Simulation summary

## N vacancy with 2 F atoms added near the interface between Si3N4 and the polar faces of GaN, 1.4 Å into the GaN from interface 1, the Ga face, (0001), of GaN against Si3N4
hybrid DFT (HSE06) results
remark: one site in one model; shallow levels aren't counted; the defect moves or rebonds away from this site; a charge that is stable in HSE06 wasn't tried in r2SCAN
equilibrium charge state with E_F = E_VBM of GaN: 1 e
charge state with the lowest formation energy for E_F at the CBM of GaN: -1 e

## interstitial H near the interface of Al2SiO5 on GaN(0001), 5.0 Å into the amorphous Al2SiO5 from interface 1, the Ga face, (0001), of GaN against Al2SiO5, bonded to 1 O at charge +1, bonded to 1 Si at charge -1
TASK results
remark: one site in one model; shallow levels aren't counted
equilibrium charge state with E_F = E_VBM of GaN: 1 e
charge state with the lowest formation energy for E_F at the CBM of GaN: -1 e

## Ca_Ga defect near the Al2O3-on-GaN(0001) interface, 3.3 Å into the GaN from interface 1, the Ga face, (0001), of GaN against Al2O3
TASK results
remark: one site in one model; shallow levels aren't counted
equilibrium charge state with E_F = E_VBM of GaN: 0.00 e
charge state with the lowest formation energy for E_F at the CBM of GaN: -1 e

## Si_Ga substitutional defect near the SiO2/GaN interface, polar-face model, 3.3 Å into the GaN from interface 1, the Ga face, (0001), of GaN against SiO2, at a site bonded to 4 N
HISS results
remark: one site in one model; shallow levels aren't counted
equilibrium charge state with E_F = E_VBM of GaN: 1 e
charge state with the lowest formation energy for E_F at the CBM of GaN: 0.00 e